Simulation summary

compound & system & method & remark & result \\
\hline
a-InGaZnO$_4$ obtained at a quenching rate of 3 K ps⁻¹ & Ga atom (bonded to 4 O; 3.55 Å from the defect) at interstitial H (charge -1; as a hydroxyl; nearest metals Zn at 2.3 Å, Zn at 2.6 Å, Zn at 2.6 Å, In at 2.7 Å and Zn at 2.9 Å) & DFT (r2SCAN) & not checked against measurements; a learned potential made the glass; metals trap two of the electrons, and in HSE06 such forms are almost never as stable as charge +1; includes a lasting rearrangement of the glass; without the cell's charged background, about 0.2 eV higher per unit of positive charge; with the core hole its sign may differ & ΔE$_B$(Ga 1s, initial state) with respect to the pristine-film Ga average -0.14 eV; initial-state contribution to the Ga 1s binding energy shift, referenced to the same atom with no defect present -0.22 eV \\
fourth intermediate in the aqueous cleavage of the Si-N bond of Si(SiH3)(NH2)2-NHSiH3 (a cluster model of silicon-rich nitride) by water (helped by H3PO4) & 3 further explicit waters, etchant at 1 mol/L, associative path; at this point: adduct & ωB97M-V/SMD//B3LYP-D4 & - & Wiberg bond order (WBO) of the silicon–nitrogen bond to the leaving group 0.44; intrinsic atomic orbital partial charge on the central silicon atom 1.35 e; IAO charge q(N) of the leaving atom -0.95 e; Si-O WBO (newly formed bond) 0.71 \\
bare TiN(100) & reaction MoO2Cl2 → MoO2Cl* + Cl* at a full inhibitor layer of trichloro(propyl)silane (bound by Si(nPr)Cl3 → SiC3H7Cl2* + Cl*; 1.7 per nm²), less one molecule per cell,, 1.78 nm² cell, gas at 10 Pa & transition-state theory on optB88-vdW//r2SCAN+rVV10 & not checked against measurements; its electronic state is in doubt; with estimated vibrations & Arrhenius activation energy at 400 °C, relative to the adsorbed state 1.11 eV; log10 k$_{fwd}$ (k$_{fwd}$ in s⁻¹, adsorbed reactant) at 400 °C 4.9; log k$_b$ (base 10, backward reaction, s⁻¹) at 400 °C 11.0; log10 of the forward turnover frequency in s⁻¹ at 400 °C, neglecting the reverse reaction 4.1 \\
amorphous Ga$_2$O$_3$ (a-Ga$_2$O$_3$) & interstitial H (charge 0; as unbonded H; nearest metals Ga at 2.4 Å, Ga at 2.7 Å, Ga at 2.8 Å, Ga at 2.9 Å and Ga at 3.0 Å) & HSE06 on r2SCAN geometries & not checked against measurements; a learned potential made the glass; this form is never the stable one in HSE06 & standard deviation σ of the entire In, Ga and H hyperfine pattern in ESR 24.3 mT; standard deviation of the full EPR spectrum due to In, Ga and H hyperfine splittings excluding the largest-contributing nucleus 2.5 mT; spin PR (fraction of the ~180-atom supercell) 0.013 \\
amorphous Si$_3$N$_4$ with surface densities of 4.3 NH$_2$ and 4.3 NH per nm² & Hf(NO3)4 adsorbed on a full inhibitor layer of acetic acid (bound by AcOH + NH2* → C2H3O2* + NH3; 4.3 per nm²), less one molecule per cell,, 1.16 nm² cell & transition-state theory on ωB97M-V//r2SCAN+rVV10 & not checked against measurements; one patch of a glass that a learned potential made; the slab has a lower form; with estimated vibrations & Arrhenius desorption activation energy of the intact molecule at 250 °C 1.59 eV; log10[k$_{des}$,mol (s⁻¹)] at 150 °C 1.4; log10[k$_{des}$,mol (s⁻¹)] at 250 °C 5.1; log10[k$_{des}$,mol (s⁻¹)] at 350 °C 7.5 \\
a 4-layer stack of WS2 in AbA BcB CbC BcB stacking & sites lettered from the bottom, anions in capitals & optB86b-vdW & not checked against measurements & ΔV (electrostatic potential averaged over atomic sites, layer 2 − layer 1, counted from the bottom) -49.8 mV; ΔV (electrostatic potential averaged over atomic sites, layer 3 − layer 2, counted from the bottom) -0.8 mV; ΔV (electrostatic potential averaged over atomic sites, layer 4 − layer 3, counted from the bottom) -7.2 mV \\
homogeneous gas-phase protolytic reaction between RuF5 and N2H4 producing Ru(NH2NH)F4 and HF & - & transition-state theory with Eckart tunneling on ωB97M-V//ωB97X-D3(BJ) & this method missed its lab check on rates; in ωB97M-V at 300 °C it's limited by collisions, so only an upper bound; needs a change of spin, so may be far slower; overstated, as the saddle lies below the reactants & log10 of the reaction probability per collision (100 °C, quartet path, high-pressure limit) 0.0; log10 of the reaction probability per collision (200 °C, quartet path, high-pressure limit) 0.0; log10 of the reaction probability per collision (300 °C, quartet path, high-pressure limit) 0.0; log10 of the reaction probability per collision (400 °C, quartet path, high-pressure limit) 0.0 \\
gas-phase oxidative-addition pathway from RuCl4 + NH3 to RuH(NH2)Cl4 & - & r2SCAN-D4//ωB97X-D3(BJ) & the same calculation in ωB97M-V missed its lab check on transition metals' reaction enthalpies; a ground state's spin is unsure; spin-contaminated; a species has a lower, rearranged form; a species is a high-lying triplet, not what would really form & heat of reaction ΔH at 298 K 93.8 kJ mol⁻¹ \\
gas-phase reaction MoO2Br2 + cyclo[OSiH2OSiH2] → MoO2(OSiH2OSiH2Br)Br & second reactant: a molecular model of a siloxane ring of two Si; surface modeled: silica & ωB97X-D3(BJ) & - & Δ$_r$S(298 K, 1 bar) -149.7 J/(mol K); ZPE correction to ΔH$_{rxn}$ 3.6 kJ mol⁻¹ \\
wurtzite AlN alloyed with Be at 8.33% of the metal sites and O at 8.33% of the non-metal sites & stress-free, one quasi-random Al44Be4N44O4 cell, uniform polarization reversal through the layered hexagonal structure & DFT (LDA) & not checked against measurements & polarization switching barrier 185.5 meV per formula unit; relative energy of the reversed state (initial state = 0, dopants not redistributed) -0.8 meV per formula unit; c-axis spontaneous polarization, half the polarization change on switching 134.8 μC/cm² \\
isolated neutral Ga–Y diatomic system & lowest electronic state found, head-on collision, by centre-of-mass energy & scalar-relativistic LDA & not checked against measurements & r$_{min}$(E = 1 eV) 1.989 Å; r$_{min}$(E = 3 eV) 1.856 Å; r$_{min}$(E = 10 eV) 1.616 Å; r$_{min}$(E = 30 eV) 1.359 Å; r$_{min}$(E = 100 eV) 1.073 Å; r$_{min}$(E = 300 eV) 0.827 Å \\
the reaction Mo(PhMe)2(g) + 3 (CH3)3CNH2(g) → Mo(s) + 3 CH3C(CH2)CH3(g) + 3 CH3CN(g) + 4 C2H4(g) & - & optB88-vdW//rev-vdW-DF2 & this method missed its lab check, putting depositions too far uphill & electronic reaction energy ΔE$_r$ 6.11 eV; Δ$_r$G at 200 °C, p$_i$ = 1 bar for every gas 0.26 eV; Δ$_r$G at 300 °C, p$_i$ = 1 bar for every gas -0.83 eV; Δ$_r$G at 400 °C, p$_i$ = 1 bar for every gas -1.90 eV \\
the reaction Ir(CH2CHCH)* → Ir* + CH2CHCH* on Ir(111) & - & r2SCAN+rVV10//rev-vdW-DF2 & this method puts whole depositions too far uphill & reaction energy at infinite separation of the adsorbed species 0.16 eV \\
tellurantimony (Sb$_2$Te$_3$) & Ru replacing Sb (RuSb), with the pure elements as reservoirs & r2SCAN+rVV10 with HSE06 band edges & an unsure finite-size correction; not checked against measurements & defect formation energy with E$_F$ halfway between the VBM and CBM 0.36 eV; lowest-formation-energy charge state at midgap -1 e \\
amorphous phase of In-Ga-Zn-O with 1:4:1 cation stoichiometry & O atom (of those within 4 Å) whose 1s level changes most at an O vacancy holding one H (charge +1) & HSE06 on r2SCAN geometries & such values missed their lab check; a learned potential made the glass; some sites include a lasting rearrangement of the glass & mean magnitude of the ¹⁷O quadrupolar coupling constant C_Q over 6 sites 4.96 MHz; smallest absolute ¹⁷O quadrupole coupling constant C_Q among 6 sites 3.94 MHz; greatest magnitude of C_Q = e²qQ/h for ¹⁷O among 6 sites 6.32 MHz; 1σ dispersion in the magnitude of C_Q (e²qQ/h) for ¹⁷O over 6 sites 0.86 MHz \\
gaseous Mn(O2CH)⁻ & anion of: (formato)manganese & ωB97M-V//ωB97X-D3(BJ) & - & ground-state 2S + 1 value 6 \\